First-principles data

[r²SCAN+rVV10] Ni5V2O10F2 [C2] (remark: the magnetic order is undecided): net spin moment = 0.11 Bohr magnetons per atom
[r²SCAN+U] KCoIO6 [C2221] (remark: the magnetic order is undecided): net spin moment = 0.11 Bohr magnetons per atom
[r²SCAN] SrCu2GeSe4 [Ama2]: net spin moment = 0.00 Bohr magnetons per atom
[r²SCAN] LaBC5 [Cmcm]: net spin moment = 0.00 Bohr magnetons per atom